Computed values

formula	space group	system	theory	remark	result
Y2ScAlN4	P2/m	neutral Al-on-Y antisite (site 1 of 2), 32-atom cell, from the pure elements	LAK	doubtful: it includes the strain energy of another functional's geometry	defect formation enthalpy ΔHf 1.6 eV
Zn2HfSr	P4/mmm, No. 123	-	PBE	-	atomic volume 22 Å³ per atom
NbTaNa2O6	R-3, No. 148	-	PBE	-	cell length a 5.549 angstrom; unit-cell parameter c 13.72 angstrom; D_calc 5.662 g/cc; avg. NN distance rNN 2.085 angstrom; shortest interatomic distance 1.994 angstrom
In2GeCl3I3	R3m	-	PET-OMat-S (machine-learned potential)	-	heat of formation -0.7 eV atom⁻¹